Calculated properties

CuAgZnTiS4 in I-4, No. 82
functional: DFT (r2SCAN)
wavenumber of the lowest-lying optical phonon at the Brillouin zone centre (negative if imaginary): 58.58 cm^-1

CsAg2Br3 in Immm, No. 71
functional: DFT (r2SCAN)
volume per atom: 32.4 Å^3/atom

Pb4HgTeSe4 in I4/m, No. 87
functional: DFT (r2SCAN)
remark: without LO-TO splitting
highest Γ-point phonon frequency: 127 cm^-1

Sn2Ge3SeTe4 in Imm2
functional: r2SCAN+rVV10
volume per atom: 28.3 Å^3/atom

TiMo5 in C2/m, No. 12
functional: hybrid DFT (HSE06)
near-Fermi-level density of states (DOS, window half-width ≈ 0.2 eV): 0.444 states/eV per atom

Ga2SeS in P3m1, No. 156, uniaxial strain ∥ [1-100]: +1.5%, transverse dimensions constant
functional: rVV10
wavenumber of the lowest-lying optical phonon at the Brillouin zone centre (negative if imaginary): 20.05 cm^-1

Mn2CoAl in F-43m, No. 216
functional: r2SCAN+rVV10
remark: doubtful: the run may have ended in a false, metastable or unconverged electronic or spin state
volume per atom: 12.8 Å^3/atom

VNbCN in P4/nmm, No. 129
functional: DFT (r2SCAN)
formation enthalpy: -0.85 eV per atom